According to HSE06+D3(BJ), sulfur-site bromine (Br_{S}) (site 1 of 8) in Hf₂ZrNbS₈ (P3m1, trigonal) (1 out of 32) has a D(E) averaged from about 0.4 eV below to about 0.4 eV above EF of 0.251 states/eV per atom. According to TM, SrLaPd₂As₂ (P3̄m1, trigonal) (remark: doubtful) has a D(E) averaged from about 0.4 eV below to about 0.4 eV above EF of 0.327 states/eV per atom.